Computed values

AuNa4Br2Cl in P2/m; TASK; hole mass (harmonic mean over directions): 1.055 m_e
ZnBr3 (zinc bromide) in C2; WC; hole mass (harmonic mean over directions): 1.919 m_e
Be2GeTiP4 in I-4; r²SCAN (remark: doubtful); hole mass (harmonic mean over directions): 1.927 m_e
MgCuGaSe3 (magnesium copper gallium selenide) in Cm; r²SCAN (remark: doubtful); hole mass (harmonic mean over directions): 0.816 m_e
ScBrI2 in P21/m; r²SCAN (remark: doubtful); hole mass (harmonic mean over directions): 0.544 m_e
Cs3RbAu2HCl in Pm; HISS; hole mass (harmonic mean over directions): 0.854 m_e; shear modulus (Hill average): 5.10 GPa; Young's modulus (Hill average): 13.08 GPa; highest zone-centre vibration of the computed cell: 463.6 cm⁻¹; energy of mixing from Cs4Au2HCl and Rb4Au2HCl in the P2/m structure: 4.610 meV/atom; Poisson's ratio (Hill average): 0.282
Cs2GeF4Br2 in I4/mmm; HSE12s (remark: doubtful); hole mass (harmonic mean over directions): 3.111 m_e
Ba3SrTa2Se9 (barium strontium tantalum selenide) in P-3m1; TM (remark: doubtful: the gap is so narrow that the bands may be inverted); hole mass (harmonic mean over directions): 0.599 m_e
ordered Na0.5Li0.5GaS2 in I-4; r²SCAN+D3(BJ); hole mass (harmonic mean over directions): 0.715 m_e
KSrHgP (potassium strontium mercury phosphide) in F-43m; WC; hole mass (harmonic mean over directions): 0.231 m_e
KAlC2O6 in R-3; r²SCAN-L (remark: doubtful); hole mass (harmonic mean over directions): 4.263 m_e
CsAuZnSe2 in Cmme; PBEsol; hole mass (harmonic mean over directions): 0.614 m_e; shear modulus (Hill average): 9.69 GPa; Young's modulus (Hill average): 25.48 GPa; Poisson's ratio (Hill average): 0.315; longitudinal speed of sound in a polycrystal: 2.336 km/s
ZnSnO3 in C2/m; rVV10 (remark: doubtful); hole mass (harmonic mean over directions): 2.460 m_e
CsNaZnS2 in I-4m2; TPSS; hole mass (harmonic mean over directions): 1.035 m_e
Cd2HgZnSeS3 in Pmm2; optB88-vdW; hole mass (harmonic mean over directions): 0.170 m_e
GaLuRb2Br5Cl in P1; r²SCAN (remark: doubtful); hole mass (harmonic mean over directions): 0.812 m_e
AuScS2 (gold scandium sulfide) in R-3m; AK13; hole mass (harmonic mean over directions): 0.527 m_e
LiZrNO in Pmmn; TASK (remark: doubtful); hole mass (harmonic mean over directions): 0.444 m_e
KAsF4 in C2; r²SCAN (remark: doubtful); hole mass (harmonic mean over directions): 6.527 m_e
Sc2SSeTe in P21/m; vdW-DF2; hole mass (harmonic mean over directions): 0.430 m_e
MgBa2Te2I2 in I4/mmm; TASK; hole mass (harmonic mean over directions): 0.567 m_e
Zn2AsBr in P-4m2; r²SCAN (remark: doubtful); hole mass (harmonic mean over directions): 0.422 m_e
Cd7ZnSe8 in P3m1; PBEsol; hole mass (harmonic mean over directions): 0.174 m_e; shear modulus (Hill average): 15.70 GPa; Young's modulus (Hill average): 42.85 GPa; elastic constant C11: 73.49 GPa; elastic constant C12: 43.88 GPa
InScMo2O8 (indium scandium molybdenum oxide) in P-3m1; TM; hole mass (harmonic mean over directions): 1.407 m_e
ThCaI2Br4 in C2; r²SCAN+D3(BJ) (remark: doubtful); hole mass (harmonic mean over directions): 2.297 m_e
Ag2TiCl6 in R-3; vdW-DF3-opt1; hole mass (harmonic mean over directions): 1.671 m_e
LuLaSi2O7 in C2; r²SCAN (remark: doubtful); hole mass (harmonic mean over directions): 1.947 m_e
Y2SeH4 in R-3m; WC; hole mass (harmonic mean over directions): 0.108 m_e
MnZn3Te4 (manganese zinc telluride) in P-42m; vdW-DF2; hole mass (harmonic mean over directions): 0.329 m_e; largest spin moment on one atom: 4.113 μB
Zn2Sn2P3Sb in C2; PBEsol+D3(BJ); hole mass (harmonic mean over directions): 0.107 m_e
InAlPSb in Cm; r²SCAN (remark: doubtful); hole mass (harmonic mean over directions): 0.200 m_e
CaMgPt2O6 in R3; PBEsol; hole mass (harmonic mean over directions): 1.927 m_e; shear modulus (Hill average): 68.26 GPa; Young's modulus (Hill average): 181.7 GPa; elastic constant C11: 292.8 GPa; elastic constant C12: 154.7 GPa